DFT results

compound	symmetry	system	theory	remark	result
the reaction TiI3* → TiI2* + I* on Al-terminated γ-TiAl(110)	-	-	r²SCAN+rVV10//rev-vdW-DF2	the same calculation in rev-vdW-DF2 missed its lab check; the energy of spin polarization is rev-vdW-DF2's; the slab's lower magnetic state isn't used	activation barrier from the adsorbed reactant 0.35 eV
gas-phase reaction Co(CO)2(NO)(PMe3) → Co(CO)2(NO) + PMe3	-	-	PBE0-D3(BJ)	this method missed its lab check; the functionals disagree widely	bond dissociation enthalpy at 298 K 173.9 kJ/mol; reaction entropy at 298 K and 1 bar 176 J/(mol K)
the gas-phase dissociative ionization e⁻ + AlHMe → AlH + CH3⁺ + 2 e⁻	-	-	CCSD(T)//ωB97X-D3(BJ)	not checked against measurements	thermochemical threshold energy at 0 K 11.72 eV
amorphous Ta2O5 surface bearing 4.7 OH groups per nm²	-	MoCl5 adsorbed on a full inhibitor layer of ethanol (bound by EtOH + OH* → C2H5O* + H2O; 4.7 per nm²), less one molecule per cell,, 1.27 nm² cell	r²SCAN+rVV10	not checked against measurements; it binds more strongly between the inhibitors; one patch of a glass that a learned potential made; the slab has a lower form	molecular adsorption energy (negative if bound) -1.17 eV
otherwise hydrogen-covered silicon (110) surface	-	reaction H2O(g) → OH* + H* (dissociative adsorption) at two top atoms that surface each other across a trough (bare Si and bare Si), 1.25 nm² cell	HSE06-D3(BJ)//r²SCAN+rVV10	not checked against measurements	adsorption energy before reaction (negative if bound) -0.18 eV; reaction energy (from the separated reactants to the product) -2.76 eV
baddeleyite-type HfO2	-	boron interstitial (B(i)), in its lowest form at each charge	r2SCAN meta-GGA	not checked against measurements	relaxation volume (charge -1, Fermi level at the valence band top) 4.2 Å³; relaxation volume (charge -1, Fermi level at the conduction band bottom) 3.4 Å³; slope of the formation energy with tensile biaxial strain in the (001) plane (charge -1, Fermi level at the valence band top) -222 meV/%; slope of the formation energy with tensile strain under uniaxial stress along [100] (charge -1, Fermi level at the valence band top) -41 meV/%
low quartz (SiO2)	-	sulfur atom occupying an oxygen lattice site (S(O)), charge +1, spin 1/2, about C1 symmetry, nucleus: O with 2 Si at 1.62 Å, 3.31 Å from the atom with the most spin	DD-PBE0 on HSE06 geometries	-	isotropic ¹⁷O hyperfine coupling a -5.57 MHz; axial ¹⁷O hyperfine coupling b (A∥ = a + 2b) -1.74 MHz; quadrupole coupling eQVzz/h of ¹⁷O -5.37 MHz; net spin on the atom (in its Voronoi cell) 0.013 electrons
the gas-phase dissociative ionization e⁻ + YH(NHMe)2 → Y(NHMe)2 + H⁺ + 2 e⁻	-	-	ωB97M-V//ωB97X-D3(BJ)	not checked against measurements	thermochemical threshold energy at 0 K 16.59 eV
amorphous InGaZnO4 cooled from the melt at 3 K/ps	-	Ga atom (bonded to 5 O; 3.45 Å from the defect) at an O vacancy (charge 0; the missing O was bonded to 3 In and 1 Zn; nearest metals Zn at 1.7 Å, In at 1.8 Å, In at 2.6 Å, In at 3.1 Å and In at 3.3 Å)	HSE06 on r²SCAN geometries	such values missed their lab check; a learned potential made the glass	quadrupole coupling C_Q of ⁷¹Ga 17.9 MHz
gas-phase dissociation Mo(NtBu)(NH2)2⁻ → Mo(NH2)2⁻ + NtBu	-	-	ωB97M-V//ωB97X-D3(BJ)	not checked against measurements	dissociation energy at 0 K 4.68 eV
Si-N cleavage reaction in silicon nitride wet etching by aqueous NH2O⁻ (model cluster Si(NH2)3-NHSiH3)	-	3 further explicit waters, etchant at 1 mol/L, associative path	PBE0-D3(BJ)/SMD//B3LYP-D4	this method missed its lab check; in ωB97M-V/SMD it lies below a neighboring minimum, so is no barrier from that side	Gibbs energy of the third transition state relative to the separated reactants (Si-N breaks, 25 °C) 58.2 kJ/mol
PbLi3	Fm-3m, #225	r2SCAN structure	r²SCAN + Boltzmann transport with a constant mean free path	not checked against measurements	transverse orbital magnetoresistance Δρ/ρ (averaged over three axes, with field times mean free path at 100 T nm) 0.62 %; transverse orbital magnetoresistance Δρ/ρ (averaged over three axes, with field times mean free path at 1000 T nm) 23 %; longitudinal orbital magnetoresistance Δρ/ρ (averaged over three axes, with field times mean free path at 100 T nm) 0.54 %; longitudinal orbital magnetoresistance Δρ/ρ (averaged over three axes, with field times mean free path at 1000 T nm) 18 %